DFT results

We ran SCAN+rVV10 on tetragonal IrFe<sub>8</sub> (I4/mmm) and found that its magnetization M is 2.36 μB per atom.

We ran r2SCAN+rVV10 on monoclinic FeV<sub>2</sub>TeS<sub>5</sub> (Cm) and found that its ΔH<sub>f</sub> is -0.71 eV/atom.

We ran DFT (r2SCAN) on trigonal ScAlSi<sub>2</sub> (P-3m1) (on the lattice of LaAlSi2) (remark: doubtful) and found that its electronic density of states near the Fermi level (within about 0.2 eV) is 0.315 states/eV per atom.

When cubic Pb<sub>2</sub>ZrTaO<sub>6</sub> (Fm-3m) is calculated with AM05, the average volume per atom is 13.8 A^3/atom.

We ran hybrid DFT (HSE06) on murdochite-type Mg<sub>6</sub>MnO<sub>8</sub> (+1% uniaxial strain along [001], other dimensions held) and found that its calculated VBM–CBM gap is 4.14 eV.

We ran MS1 on trigonal Zn<sub>3</sub>STe<sub>2</sub> (P3m1) (remark: doubtful: it includes the strain energy of another functional's geometry) and found that its ΔH<sub>f</sub> is -0.49 eV/atom.

When cubic Ba<sub>2</sub>MnMoO<sub>6</sub> (Fm-3m) (at 10 GPa) is calculated with hybrid DFT (HSE06) (remark: doubtful), the calculated VBM–CBM gap is 0.92 eV.

We ran PBEsol+SOC on hexagonal U<sub>3</sub>O<sub>8</sub> and found that its maximum atom-resolved spin moment is 0.527 μB and its largest single-atom μ<sub>orb</sub> (magnitude) is 0.850 μB.

We ran LAK on tetragonal BaCuPO<sub>4</sub> (I-4) (remark: doubtful: it includes the strain energy of another functional's geometry) and found that its ΔH<sub>f</sub> is -2.41 eV/atom.

When rhombohedral MgMn<sub>4</sub>S<sub>3</sub>Se<sub>2</sub> (R3m) (on the lattice of MgCd4S3Se2) is calculated with DFT (LDA), the calculated VBM–CBM gap is 0.24 eV.

We ran hybrid DFT (HSE06) on orthorhombic PbMgSe<sub>2</sub> (Pmmn) and found that its R(589 nm) is 35.94 %, its real refractive index (589 nm) is 3.973, its real refractive index (193 nm) is 1.682 and its absorption index k at 193 nm is 1.659.

We ran rVV10 on orthorhombic VNb<sub>2</sub>WSe<sub>8</sub> (Pmm2) (remark: doubtful) and found that its magnetization M is 0.16 μB per atom.

We ran PET-OMat-S (machine-learned potential) on trigonal TaTi<sub>2</sub>Si<sub>3</sub>C<sub>6</sub> (P3m1) and found that its ΔH<sub>f</sub> is -0.03 eV/atom.

When CaMgTeSO8 (P3m1) is calculated with DFT (r2SCAN), the conduction-band effective mass is 0.59 m_e.

We ran LMBJ on orthorhombic LaSeCl (Pmmn) (on the lattice of YSeCl) (remark: doubtful) and found that its reciprocal of the direction-averaged inverse hole effective mass is 0.645 m_e.

We ran MS2 on Pb2CSn (Ama2) and found that its electronic density of states near the Fermi level (within about 0.2 eV) is 0.323 states/eV per atom.